With GGA-PBEsol, we obtain for the neutral mercury vacancy in Hg$_{2}$WO$_{4}$ in C2/c (28 atoms per supercell) (remark: doubtful: a reported test of magnetic order or of stability may not show what is said of it) a largest displacement magnitude among host-lattice atoms of 1.790 angstrom.

Calculations on a neutral zirconium-on-barium antisite in Ba$_{2}$YZrO$_{6}$ in C2/m (30 atoms per supercell) with r²SCAN yield a largest displacement magnitude among host-lattice atoms of 1.042 angstrom.

With r²SCAN, we obtain for a neutral Zn interstitial in Y2ScZn in P4mm (32-atom cell) a largest displacement magnitude among host-lattice atoms of 0.491 angstrom.

With r²SCAN, we obtain for a neutral carbon self-interstitial in Ta$_{4}$NbV$_{3}$C$_{4}$ in P3m1 (48 atoms per supercell) a largest displacement magnitude among host-lattice atoms of 0.183 angstrom.

Calculations on a neutral hydrogen interstitial defect in La$_{2}$Sc$_{2}$In$_{2}$O in I4/mmm (35 atoms per supercell) with r²SCAN yield a largest displacement magnitude among host-lattice atoms of 0.160 angstrom.

Calculations on a neutral oxygen self-interstitial in LiLa$_{2}$FeO$_{6}$ in R$\bar{3}$ (40 atoms per supercell) with r²SCAN (remark: not the ground state) yield a largest displacement magnitude among host-lattice atoms of 0.522 angstrom.

With r²SCAN, we obtain for a neutral mercury self-interstitial in MgHgSe$_{2}$ in P2$_{1}$/m (32 atoms per supercell) a largest displacement magnitude among host-lattice atoms of 1.337 angstrom.

Calculations on the neutral fluorine vacancy in NaSrCuF$_{6}$ in P312 (27 atoms per supercell) with r²SCAN yield a largest displacement magnitude among host-lattice atoms of 0.758 angstrom.

Calculations on a neutral Cu interstitial in CuRhF6 in P-31c (48-atom cell) with r²SCAN yield a largest displacement magnitude among host-lattice atoms of 0.208 angstrom.

With r²SCAN, we obtain for a neutral copper interstitial defect in K$_{2}$Te$_{5}$ in C2/m (28 atoms per supercell) a largest displacement magnitude among host-lattice atoms of 0.238 angstrom.

Calculations on a neutral Li interstitial in BeB2C2 in Pmmn (40-atom cell) with r²SCAN yield a largest displacement magnitude among host-lattice atoms of 0.256 angstrom.

Calculations on a neutral B interstitial in Hf5Te8 in C2/m (26-atom cell) with r²SCAN yield a largest displacement magnitude among host-lattice atoms of 0.328 angstrom.